DFT results

niobium diboride (space group P6/mmm), Mo replacing Nb / r²SCAN / net Bader charge of molybdenum 0.96 e / magnetic moment on the Mo atom 0 μB / trace of the relaxation volume tensor -1.5 Å3 / closest Mo-B contact 2.42 Å / closest Mo-Nb contact 3.10 Å